Simulation summary

| Formula | Space group | Case | Method | Result |
|---|---|---|---|---|
| C14H18Cl2N2O2Pd | P2_1/c | - | r²SCAN+rVV10 | splitting of the top two valence bands 0.00 eV |
| YCrSb3 | Pbcm | 121Sb Mössbauer spectrum | DFT (r2SCAN) | mean IS (vs. InSb) -0.29 mm/s |
| intermetallic RhPt3 | I4/mmm | - | DFT (r2SCAN) | magnetic ordering (Curie) temperature 370 K; magnetic transition temperature (MFA) 467 K; paramagnetic Curie temperature θ_p 410 K; energy span of the magnon dispersion 802 meV |
| HgH4TeO6 | Pna21 | - | hybrid DFT (HSE06) | computed electronic band gap 4.01 eV |
| CsCoMnCl6 | C2 | - | r²SCAN+U+rVV10 | ΔE_f -1.42 eV atom⁻¹ |
| Mg3Fe3O8 (magnesium iron oxide) | R-3m | - | r²SCAN+U | shortest Fe–O distance 1.84 Å; shortest Mg–O distance 2.02 Å |
| intermetallic V6ReOs | P4/mmm | - | DFT (r2SCAN) | plasma frequency 6.25 eV; Fermi velocity v_F (rms) 5.77 ×10⁵ m/s; resistivity–mean free path product (ρλ) 7.84 ×10⁻¹⁶ Ω m²; ħω_p,min 6.16 eV; largest intraband plasma frequency 6.44 eV; ρλ product along the best axis 7.61 ×10⁻¹⁶ Ω m² |
| intermetallic Ba3Zn10In | Immm | - | DFT (r2SCAN) | spectral width of the indefinite-permittivity range 0.00 eV; interband ε_2 averaged over 800–2500 nm 55 |